the reaction SiH2OCH(CH3)2* → SiHOCH(CH3)2* + H* on Si/Ti-terminated Ti5Si3(0001) by harmonic transition-state theory on optB88-vdW//rev-vdW-DF2 (remark: the same calculation in rev-vdW-DF2 missed its lab check on barriers; the program warned about an electronic state; the barrier may be too low, as DFT didn't follow the whole path) -> log10 of the forward rate constant in s⁻¹ at 200 °C 5.7, log10 of the forward rate constant in s⁻¹ at 300 °C 7.0, log10 of the forward rate constant in s⁻¹ at 400 °C 7.9, lg(k$_{rev}$/s⁻¹) at 300 °C, site-normalised, unit coverages 0.4
aminated m-HfO$_2$(001) with 3.8 bridging NH$_2$/nm² and 3.8 bridging OH/nm², N atom (in C8H25N4Sn; bonded to 2 C and Sn; one of 2 alike) of reacted Sn(NMe2)4 (turned into C8H25N4Sn (with H from the slab, on Hf and N)), adsorbed at an areal density of 0.95/nm² by PBEsol ΔSCF on r²SCAN+rVV10 geometries (remark: its lab check passed, but had no case like this; the surface is metastable, as it has a lower form; other products may be lower) -> N 1s core-level binding energy (CLBE, from the surface's pre-adsorption vacuum level, aligned to one measured peak) 402.19 eV
In_Cd-doped wurtzite CdS (P63mc, 6.25% of Cd sites, 1.2×10²¹ cm⁻³), neutral dopant repeated periodically, cell clamped at the dopant-free r2SCAN+rVV10 lattice, SO coupling ignored by TASK on r²SCAN geometries (remark: not checked against measurements; its carriers are neither clearly free nor bound) -> total magnetization per dopant atom 0.50 μ_B, local magnetic moment of In 0.11 μ_B, magnetization on the sites adjacent to In 0.15 μ_B
interface model of monoclinic HfO$_2$(001) on a-SiO$_2$, O atom (bonded to 1 H at 0.98 Å and 2 Hf at 2.04 to 2.17 Å; bonded to the added H; 0.7 Å into the monoclinic HfO2 from the interface) at interstitial H (charge +1; 0.2 Å into the monoclinic HfO2 from the interface) in a stack by HSE06 ΔSCF (remark: atoms' shifts narrowly missed their lab check; one small model of the interface) -> O 1s BE shift vs. the mean BE inside defect-free m-HfO$_2$ 1.85 eV
amorphous In-Zn mixed oxide with a molar In-to-Zn ratio of 1:2, Zn atom (bonded to 4 O; 2.36 Å from the defect) at an O vacancy holding one H (charge -1; as H on metal; the missing O was bonded to 2 In and 2 Zn; nearest metals Zn at 1.9 Å, In at 2.1 Å, Zn at 2.4 Å, In at 2.5 Å and Zn at 2.9 Å) by HSE06 on r²SCAN geometries (remark: such values missed their lab check; a learned potential made the glass; it may ionize in a larger cell; metals trap two of the electrons, and in HSE06 such forms are almost never as stable as charge +1; includes a lasting rearrangement of the glass) -> ⁶⁷Zn quadrupolar coupling constant C_Q 40.0 MHz
amorphous In-Ga oxide (In:Ga = 1:5), O atom (bonded to 1 In and 2 Ga; 1.76 Å from the defect) at interstitial H (charge +1; as a hydroxyl; nearest metals Ga at 2.3 Å, Ga at 2.5 Å, Ga at 2.7 Å, In at 2.9 Å and In at 3.1 Å) by r2SCAN meta-GGA (remark: such values missed their lab check; a learned potential made the glass) -> ¹⁷O NMR quadrupolar coupling parameter C_Q 4.14 MHz, quadrupolar asymmetry parameter η$_Q$ 0.48
pristine anatase TiO$_2$(001), etch step CF4(g) → CF3 (on 1 O and 1 Ti) + F (on 1 Ti), with the surface's Ti-O parted (CF4 breaking its C-F bond), cell area 1.28 nm² by RPBE//r²SCAN+rVV10 (remark: not checked against measurements; a higher saddle may lie on the way; the saddle covers only a later part of the step; the surface is metastable, as it has a lower form) -> intrinsic barrier from the adsorbed state 1.62 eV, apparent activation barrier relative to the separated reactants 1.89 eV, overall barrier (largest rise from any state to a later one) 1.89 eV
Ru in Fm-3m, #225, [11-2] shear on (111) at fixed hydrostatic p = 8 GPa, other σ$_{ij}$ relaxed, σ and ε taken with respect to the unsheared state at p by DFT (PBEsol) -> true shear stress at a shear strain of 1.4% 2.29 GPa, true shear stress at a shear strain of 3.5% 5.66 GPa, true shear stress at a shear strain of 7% 11.5 GPa